First-principles data

| formula | case | method | remark | harmonic wave number of the lowest-energy mode in the band [cm⁻¹] | upper end of the band's harmonic frequency range [cm⁻¹] |
|---|---|---|---|---|---|
| hydroxylated α-cristobalite SiO2(101) (single silanols, 4.9 OH/nm²) | band of the Hf-O stretch of OH bonded to Hf (mixed with the motion of the slab's own bonds; Hf-O stretch of O bonded to Hf and Si; 2 modes per cell) at the reacting site after the step O-Hf(C5H5)2Cl* + H2O → O-Hf(C5H5)2(OH)* + HCl (earlier: HfCp2Cl2 binds at O-H and loses Cl as HCl), simulation cell of 1.6 nm² | r2SCAN+rVV10 | such values missed their lab check in r2SCAN+rVV10; the product may have lower forms; less sure, as it couples to atoms that were held | 553 | 561 |
| bare Ir(111) | band of the bend of IrH bonded to 9 Ir and Si (mixed with the rock of SiH2 bonded to three Ir; symmetric Ir-Si stretch of SiH2 bonded to three Ir; 2 modes per cell) at the reacting site before the step SiH3* → SiH2* + H* (earlier: SiH4 dissociates at its bond to H), 1.0 nm² cell | r2SCAN+rVV10 | such values missed their lab check in r2SCAN+rVV10; one H had left the Si atom beforehand, which the equation doesn't show | 383 | 415 |